Computed values

Crystal; Case; Method; Remark; Shortest Cu-N distance across the interface [Å]; Shortest Cu-Ta distance across the interface [Å]
coincidence interface of Cu(111) with Ta-terminated trigonal Ta2N(0001); 13:9 lattice match, 13.9° rotation, strains of -1.2% and -1.2% in Ta2N; r2SCAN; an idealized interface; 3.50; 2.48